| crystal | symmetry | functional | remark | formation energy referenced to the P2/m phases of Na₂LaBiS₄ and Na₂LaBiSe₄ [meV atom⁻¹] |
|---|---|---|---|---|
| Na2LaBiSe2S2 | P2/m | LDA | doubtful: it includes the strain energy of another functional's geometry | 20.82 |
| Na₂LaBiSeS₃ | #6 | LDA | doubtful: it includes the strain energy of another functional's geometry | 9.794 |